Simulation summary

Q: What does DFT (r2SCAN) give for Ag3AuZn2 (C2/m)?
A: The interband ε2 (3 eV) is 4.2 and the interband ε2 (5 eV) is 3.9.

Q: What does DFT (r2SCAN) give for Pd2ZnIn (P4/mmm)?
A: The interband ε2 (0.5 eV) is 60, the interband ε2 (0.75 eV) is 17, the interband ε2 (1 eV) is 7.4, the interband ε2 (1.25 eV) is 4.1, the interband ε2 (1.5 eV) is 3.2 and the interband ε2 (2 eV) is 5.8.

Q: What does DFT (r2SCAN) give for Mg5PdPb (P4/mmm)?
A: The interband ε2 (0.5 eV) is 28, the interband ε2 (0.75 eV) is 33, the interband ε2 (1 eV) is 27, the interband ε2 (1.25 eV) is 21, the interband ε2 (1.5 eV) is 33 and the interband ε2 (2 eV) is 36.

Task: estimate the DFT (r2SCAN) result for SrAgAu2In (I-4m2).
Answer: interband ε2 (0.5 eV) 68, interband ε2 (0.75 eV) 50, interband ε2 (1 eV) 33, interband ε2 (1.25 eV) 21, interband ε2 (1.5 eV) 20 and interband ε2 (2 eV) 9.8

Q: What does DFT (r2SCAN) give for Mg3AgIn12 (P4/mmm)?
A: The interband ε2 (0.5 eV) is 98, the interband ε2 (0.75 eV) is 116, the interband ε2 (1 eV) is 102, the interband ε2 (1.25 eV) is 50, the interband ε2 (1.5 eV) is 31 and the interband ε2 (2 eV) is 15.

Q: What does DFT (r2SCAN) give for LiAcAgGe2 (I-4m2)?
A: The interband ε2 (0.5 eV) is 12, the interband ε2 (0.75 eV) is 19, the interband ε2 (1 eV) is 24, the interband ε2 (1.25 eV) is 20, the interband ε2 (1.5 eV) is 19 and the interband ε2 (2 eV) is 12.

Task: estimate the DFT (r2SCAN) result for Pd3CuZn2 (Cmmm).
Answer: interband ε2 (0.5 eV) 37, interband ε2 (0.75 eV) 33, interband ε2 (1 eV) 28, interband ε2 (1.25 eV) 23, interband ε2 (1.5 eV) 20 and interband ε2 (2 eV) 15

Q: What does DFT (r2SCAN) give for LuPt2Si (Pnma)?
A: The interband ε2 (3 eV) is 14 and the interband ε2 (5 eV) is 8.1.

Task: estimate the DFT (r2SCAN) result for Mo2Ir3B5 (Imm2).
Answer: interband ε2 (3 eV) 20 and interband ε2 (5 eV) 13

Task: estimate the DFT (r2SCAN) result for AgAuSn6 (R-3).
Answer: interband ε2 (3 eV) 8.9 and interband ε2 (5 eV) 2.7

Task: estimate the DFT (r2SCAN) result for Mg6Pd2In (Immm).
Answer: interband ε2 (0.5 eV) 124, interband ε2 (0.75 eV) 82, interband ε2 (1 eV) 53, interband ε2 (1.25 eV) 38, interband ε2 (1.5 eV) 28 and interband ε2 (2 eV) 14

Task: estimate the DFT (r2SCAN) result for La2PdCuSi2 (P-6m2).
Answer: interband ε2 (0.5 eV) 30, interband ε2 (0.75 eV) 57, interband ε2 (1 eV) 42, interband ε2 (1.25 eV) 25, interband ε2 (1.5 eV) 19 and interband ε2 (2 eV) 8.0

Task: estimate the DFT (r2SCAN) result for LaAu3Ga2 (C2/m).
Answer: interband ε2 (0.5 eV) 100, interband ε2 (0.75 eV) 60, interband ε2 (1 eV) 37, interband ε2 (1.25 eV) 28, interband ε2 (1.5 eV) 22 and interband ε2 (2 eV) 15

Q: What does DFT (r2SCAN) give for Co2Sc3B2N3 (I4/mmm)?
A: The interband ε2 (0.5 eV) is 7.3, the interband ε2 (0.75 eV) is 12, the interband ε2 (1 eV) is 20, the interband ε2 (1.25 eV) is 15, the interband ε2 (1.5 eV) is 12 and the interband ε2 (2 eV) is 9.6.

Q: What does DFT (r2SCAN) give for Y2Ni3PdGa4 (P-4m2)?
A: The interband ε2 (3 eV) is 8.9 and the interband ε2 (5 eV) is 6.8.

Task: estimate the DFT (r2SCAN) result for LiCuAu2 (P4/mmm).
Answer: interband ε2 (0.5 eV) 104, interband ε2 (0.75 eV) 72, interband ε2 (1 eV) 22, interband ε2 (1.25 eV) 9.7, interband ε2 (1.5 eV) 5.4 and interband ε2 (2 eV) 5.2